formula & case & method & remark & result \\
\hline
Y-doped polar orthorhombic (Pca2_1) Hf0.5Zr0.5O2 with Y on 6.25% of cation sites, compensating vacancies on 1.56% and uncompensated vacancies on 3.12% of the O sites & stress-free cell, one SQS of composition Hf15Zr15Y2O61, uniform +P to -P reversal, polar ↔ spacer layers & LDA & not checked against measurements; an electronic state is unsure & energy difference between the reversed and initial states at fixed dopant positions 16.4 meV per formula unit; spontaneous polarization Ps (half the switched charge along c) 51.6 μC/cm2 \\
first transition state in the aqueous cleavage of the Si-Si bond of Si(OH)3-SiH2OH (a cluster model of silicon) by HF & 3 further explicit waters, etchant at 1 mol/L, associative path; at this point: Si-F forms and H transfer & B3LYP-D4/C-PCM & - & r(Si–Si_leaving) 2.338 angstrom; magnitude of the unstable-mode frequency 141 cm⁻¹; interatomic distance r(Si-F) for the developing bond 2.195 angstrom; angle between the forming bond and the leaving-group bond 78 ° \\
α-cristobalite SiO2(101) with 4.9 single silanols per nm² & adsorbed product of the step O-Hf(NEt2)3* → O-Hf(NEt2)(NEtCHMe)* + HNEt2 (earlier: Hf(NEt2)4 binds at O-H and loses NEt2 as HNEt2), coverage 0.61 per nm² & r²SCAN on r²SCAN+rVV10 geometries & the product may have lower forms & adsorbate-induced vacuum level shift relative to the adsorbate-free surface -0.10 eV \\
a-SrTiO3 & reaction Ti-O + H2O → Ti-OH + H-O of one molecule with one Ti-O bond, at one 1.83 Å bond picked as typical, with the attacked Ti bonded to 5 O, and the leaving O to 2 Ti and 2 Sr at angles of 90°, 94° and 129° to the bond, at the transition state & r²SCAN+rVV10 & a learned potential made the glass; other bonds change too; the attacked bond doesn't fully break & imaginary frequency (rest of the glass fixed) 241 cm⁻¹; Ti–O distance (attacked atom to leaving atom) 2.01 angstrom; Ti···O separation of the attacked centre and the guest molecule's O 2.33 angstrom; r(O_mol···H_transferred) 1.10 angstrom; d(O_leaving–H_transferred) 1.35 angstrom \\
one V atom on free-standing monolayer 1H-MoS2 with one Mo vacancy & where it lands, in a periodic sheet of 80 atoms & r²SCAN+rVV10 & - & highest occupied eigenvalue aligned to the electrostatic vacuum potential on the atom's side -5.41 eV; LUMO energy referenced to vacuum at the atom-bearing face -5.11 eV \\
the gas-phase dissociative ionization e⁻ + SnCl(OH)3 → Sn(OH)3 + Cl⁺ + 2 e⁻ & - & CCSD(T)//ωB97X-D3(BJ) & not checked against measurements & thermochemical threshold at 0 K 16.69 eV \\
thermal ALD of Rh on Rh(111) from RhCl3, then SiH4 & doses: 10 Pa for 2 s then 100 Pa for 10 s, with 5 s purges & a mean-field microkinetic model on optB88-vdW//rev-vdW-DF2 (worse than guessing on published processes) & this model missed its lab check; some by-products' volatility is assumed; self-limited growth, with solid RhSi favoured & net Rh gain per ALD cycle at a substrate temperature of 100 °C 3.4 atoms/nm² \\
underdense amorphous InGaZnO4 of density 4.75 g/cm³ & Zn atom (bonded to 4 O; 2.38 Å from the defect) at interstitial H (charge +1; as a hydroxyl; nearest metals Zn at 2.4 Å, Zn at 2.4 Å, Ga at 2.7 Å, In at 2.9 Å and Zn at 3.4 Å) & r2SCAN & such values missed their lab check; a learned potential made the glass & ⁶⁷Zn quadrupolar coupling constant C_Q 31.4 MHz; electric field gradient asymmetry parameter 0.24 \\